CuFeRh2O5 in P-6m2, element: Fe by PBEsol+U+V → average linear-response Hubbard U 6.53 eV, average intersite interaction V with the ligands from linear-response theory 1.35 eV, d-state share of the valence band edge calculated with PBEsol+U+V 77 %
tetragonal spinel CuRh2O4, element: Rh by PBEsol+U+V → average linear-response Hubbard U 6.24 eV, average intersite interaction V with the ligands from linear-response theory 1.02 eV, d-state share of the valence band edge calculated with PBEsol+U+V 39 %
tetragonal CuHgO2 in I41/a, no. 88, element: Cu by PBEsol+U+V → average linear-response Hubbard U 9.65 eV, average intersite interaction V with the ligands from linear-response theory 1.17 eV, d-state share of the valence band edge calculated with PBEsol+U+V 9 %